tetragonal Br2 I1 K7 O2 [I4/mmm] / r²SCAN+rVV10 / electric field gradient V_zz at O 0.63 ×10²¹ V/m² / EFG asymmetry (O) 0.00 / magnitude of C_Q(O) 0.388 MHz / highest pure quadrupole resonance frequency of oxygen 0.116 MHz / electric field gradient V_zz at I -0.91 ×10²¹ V/m² / EFG asymmetry (I) 0.00
tetragonal Br5 F1 Tl2 Zr1 [I4mm] / r²SCAN+rVV10 / electric field gradient V_zz at F 0.65 ×10²¹ V/m² / EFG asymmetry (F) 0.00
monoclinic Cl2 Cr1 H12 I1 N4 [C2/m] / r²SCAN+U+rVV10 / electric field gradient V_zz at Cr 4.47 ×10²¹ V/m² / EFG asymmetry (Cr) 0.02 / magnitude of C_Q(Cr) 16.2 MHz / highest pure quadrupole resonance frequency of chromium 8.10 MHz / electric field gradient V_zz at N -4.78 ×10²¹ V/m² / EFG asymmetry (N) 0.08
tetragonal Sr-Pd-Pt-Sn compound Sr2Pd3PtSn4 [P-4m2] / r2SCAN / electric field gradient V_zz at Sr 0.77 ×10²¹ V/m² / EFG asymmetry (Sr) 0.73 / magnitude of C_Q(Sr) 5.64 MHz / highest pure quadrupole resonance frequency of strontium 0.898 MHz
Mo2Rh3Pt3 [P-6m2] / r2SCAN / electric field gradient V_zz at Rh 0.96 ×10²¹ V/m² / EFG asymmetry (Rh) 0.89
monoclinic V-Pd-Zn compound V2Pd8Zn [C2/m] / r2SCAN / electric field gradient V_zz at V 1.14 ×10²¹ V/m² / EFG asymmetry (V) 0.97 / magnitude of C_Q(V) 1.44 MHz / highest pure quadrupole resonance frequency of vanadium 0.277 MHz / electric field gradient V_zz at Zn -1.88 ×10²¹ V/m² / EFG asymmetry (Zn) 0.01
Cs4CaNi3F12 [R-3m] / r²SCAN+U / electric field gradient V_zz at Ca 0.99 ×10²¹ V/m² / EFG asymmetry (Ca) 0.00 / magnitude of C_Q(Ca) 0.976 MHz / highest pure quadrupole resonance frequency of calcium 0.209 MHz
pyrite-type ZnSe2 [Pa-3] / r2SCAN / electric field gradient V_zz at Zn 0.56 ×10²¹ V/m² / EFG asymmetry (Zn) 0.00 / magnitude of C_Q(Zn) 1.65 MHz / highest pure quadrupole resonance frequency of zinc 0.496 MHz / electric field gradient V_zz at Se 48.7 ×10²¹ V/m² / EFG asymmetry (Se) 0.00